Relaxed structures from a DFT study of Rh on Si's site in Si3N4 (P63/m)

They can include metastable forms, forms that only their symmetry keeps from distorting, and reference structures, such as a clean host or a free molecule. Many lattices were held, and may come from another functional. Learned potentials proposed many of the starting structures, and made any amorphous part.

A supercell with the defect (96 N, 1 Rh and 71 Si atoms, charge -2, net moment 1 μB), relaxed in HSE06:
168
Lattice="0 -13.173 0 11.4082 -6.5865 0 -3.8027 6.5865 11.6245" pbc="T T T"
N 8.628 -15.422 0.732
Si 5.42 -14.687 0.715
Si 10.006 -14.376 0.722
N 5.253 -12.96 0.726
N 1.382 -11.205 0.729
Si -0.212 -10.524 0.722
Si 7.372 -10.486 0.739
N 0 -8.806 0.727
N 7.608 -8.781 0.744
N 4.818 -8.741 0.733
Si 1.607 -8.158 0.75
Si 9.255 -8.163 0.676
Si 6.243 -7.743 0.73
N 9.018 -6.41 0.723
N 5.131 -4.626 0.716
Si 3.542 -3.862 0.728
N 3.845 -2.173 0.709
Si 2.437 -1.137 0.74
N 8.898 -11.264 0.756
N 1.558 -6.449 0.781
N 1.138 -2.125 0.913
N 10.384 -17.606 2.178
Si 7.81 -15.882 2.175
N 6.24 -15.149 2.173
N 10.008 -13.397 2.157
N 2.483 -13.335 2.209
Si 5.184 -12.018 2.179
Si 9.834 -11.655 2.157
Si 2.229 -11.642 2.186
N 3.817 -10.966 2.177
N 6.557 -10.97 2.196
Si 4.029 -9.261 2.186
N 2.424 -8.617 2.207
N 10.028 -8.591 2.185
N 6.186 -6.792 2.185
Si 8.977 -5.462 2.168
Si 1.393 -5.443 2.191
Si 5.984 -5.072 2.174
N 0.016 -4.403 2.247
N 2.792 -4.414 2.192
N 7.587 -4.419 2.179
Si 0.242 -2.667 2.178
N 8.626 -15.361 3.609
Si 5.388 -14.695 3.617
Si 10.027 -14.332 3.614
N 5.23 -12.968 3.629
N 1.374 -11.2 3.636
N 8.979 -11.213 3.622
Si -0.215 -10.508 3.627
Si 7.399 -10.499 3.631
N -0.004 -8.792 3.629
N 7.604 -8.782 3.646
N 4.823 -8.749 3.64
Si 1.591 -8.121 3.642
Si 9.204 -8.12 3.619
Si 6.232 -7.737 3.638
N 1.429 -6.396 3.648
N 9.01 -6.389 3.638
N 5.174 -4.614 3.64
Si 3.587 -3.903 3.635
N 3.798 -2.191 3.624
Si 2.411 -1.148 3.626
N 1.006 -2.154 3.683
Si 5.186 -12.02 5.079
Si 2.212 -11.652 5.087
N 3.806 -10.975 5.078
N 6.587 -10.996 5.086
Si 4.016 -9.26 5.084
N 2.428 -8.568 5.094
N -1.393 -6.786 5.053
N 6.196 -6.786 5.092
Si 1.388 -5.431 5.09
Si 8.982 -5.434 5.089
Si -1.585 -5.063 5.07
Si 6.014 -5.058 5.096
N 0.007 -4.388 5.114
N 2.792 -4.412 5.09
N 7.606 -4.385 5.092
Si 0.206 -2.664 5.104
Si 7.814 -2.663 5.064
N -1.388 -1.97 5.096
N 6.218 -1.979 5.064
N 2.402 -0.196 5.091
N -1.019 2.168 5.083
N 8.622 -15.306 6.475
N 5.206 -12.972 6.523
N 1.367 -11.203 6.539
N 8.984 -11.19 6.524
Si -0.216 -10.49 6.535
Si 7.395 -10.499 6.537
N 0.004 -8.78 6.524
N 4.823 -8.764 6.536
N 7.597 -8.779 6.546
Si 1.593 -8.103 6.542
Si 9.189 -8.101 6.543
Si -1.366 -7.717 6.524
Si 6.223 -7.732 6.546
N 1.444 -6.378 6.539
Si 3.596 -3.912 6.546
N 3.786 -2.196 6.515
Si 5.378 -1.529 6.521
Si 2.418 -1.147 6.537
N 9.006 -6.37 6.555
N 5.187 -4.616 6.556
N 1.007 -2.146 6.553
N -1.211 -6.703 7.913
N 6.181 -2.002 7.949
Si 5.177 -12.039 7.988
N 3.787 -10.998 7.974
N 6.584 -11.014 7.983
Si 4.005 -9.289 7.974
N 2.434 -8.561 7.987
N 6.206 -6.787 8.001
Si 1.381 -5.425 7.991
Si -1.553 -5.029 7.967
Si 6.031 -5.042 8.03
N 2.783 -4.405 7.991
N 0.029 -4.347 8.003
Si 0.219 -2.643 8.004
Si 7.823 -2.565 7.971
N -1.384 -1.983 7.989
N 2.385 -0.202 7.994
Si -2.423 1.173 8.018
Si 2.189 1.516 7.998
N -1.019 2.19 7.988
N 7.628 -4.338 8.052
N -2.778 4.821 9.175
Si 7.399 -10.526 9.439
N 0.024 -8.759 9.442
N 4.823 -8.832 9.415
N 7.598 -8.804 9.441
Si 1.611 -8.101 9.445
Si 6.198 -7.784 9.432
Si -1.324 -7.642 9.4
N 1.439 -6.373 9.445
N -2.413 -4.622 9.43
Si 3.591 -3.906 9.45
N 3.791 -2.198 9.416
Si -2.216 -1.547 9.447
Si 2.436 -1.153 9.447
N -2.348 0.176 9.445
N 5.201 0.188 9.429
Si -0.24 2.715 9.445
N 5.146 -4.662 9.464
N 1.009 -2.139 9.457
Si 5.422 -1.559 9.457
N 1.341 1.965 9.455
Rh -3.329 3.609 10.685
N 3.794 -11.005 10.893
N 6.588 -11.025 10.891
Si 4.024 -9.294 10.887
N 2.462 -8.55 10.889
N 6.032 -6.913 10.887
N -1.313 -6.754 10.905
Si 1.385 -5.426 10.899
Si 5.926 -5.177 10.944
Si -1.573 -5.062 10.897
N 0.014 -4.375 10.9
N 2.767 -4.385 10.9
Si 0.219 -2.666 10.903
N -1.386 -2.012 10.901
N 6.197 -2.05 10.862
N 2.396 -0.206 10.902
Si -2.45 1.052 10.947
Si 5.182 1.115 10.891
Si 2.193 1.515 10.902
N -1.143 2.26 10.883
N 7.497 -4.795 11.188
